{"formula": "A-lanthanum(III) oxide", "case": "complex formed by substitutional aluminum on the lanthanum site and substitutional yttrium on the lanthanum site, charge -1, spin 1/2, about Cs symmetry, nucleus: La with 7 O at 2.41 to 2.94 Å, 3.64 Å from the atom with the most spin, mean of 2 alike", "xc": "DD-PBE0 on HSE06 geometries", "remark": "the isotropic part lacks core polarization", "¹³⁹La isotropic hyperfine coupling constant [MHz]": 15.1, "¹³⁹La dipolar hyperfine term A_dip (A∥ = A_iso + 2A_dip) [MHz]": 8.34}